First-principles data

1. tricalcium silicate (10$\bar{1}$1) [P6$_3$mc, hexagonal]: DFT-r2SCAN (remark: may be polar) specific surface energy 1.22 J/m^2
2. ScB$_4$ (221) [P4/mbm, tetragonal]: r2SCAN+rVV10 workfunction 4.21 eV
3. Al$_{12}$InSc$_{11}$N$_{24}$ (13$\bar{1}$) [Pm, monoclinic]: DFT-r2SCAN specific surface energy 1.73 J/m^2
4. Y2TaC2 [C2/c]: DFT-r2SCAN atomic volume 17.3 Å^3/atom